1. Ge3Si3N8 in R-3m, neutral N vacancy (next to 1 Ge and 3 Si), 28-atom cell, from the pure elements: PBE+D3(BJ) (remark: doubtful: it includes the strain energy of another functional's geometry) E_form 3.97 eV
2. La-Mg-Cd compound La₂Mg₃Cd₅ in Amm2, #38: PET-MAD-S 1.6 (machine-learned potential) modulus of rigidity (Hill average) 15.49 GPa, Young's modulus (Voigt–Reuss–Hill average) 42.19 GPa, max. Γ phonon freq. (computed cell) 298.0 1/cm, ν_VRH 0.362, polycrystalline longitudinal sound velocity 3.458 km/s, shear sound speed (polycrystalline) 1.608 km/s
3. tantalum niobium phosphide (TaNbP₂) in Imm2, #44: PET-OMAD-S (machine-learned potential) V/N 15.5 Å³ per atom
4. hafnium molybdenum nitride (HfMoN₂) in P-6m2, #187, (11-20) facet, 5.9 Å film: GGA-PBEsol work function 4.00 eV
5. BiAsN₂F₂ in C2/c, #15, free-standing 2D crystal, 2 layers: PBE+D3(BJ) ionisation energy 6.05 eV
6. α-SnO in P4/nmm, In substituting for Sn, 25% In: PBE+D3(BJ) density of electronic states g(E) within roughly 0.4 eV on either side of the Fermi level 0.171 states/eV per atom
7. RbCu4S3 in P4/mmm, P substituting for S (8-fold site), 1 in 12: GGA-PBEsol substitutional energy -0.03 eV
8. indium aluminum arsenide (InAl₂As₃) in Imm2, #44, (0 1 0) facet, 6.2 Å film: PET-OMat-S (machine-learned potential) surface energy γ 0.70 J m⁻²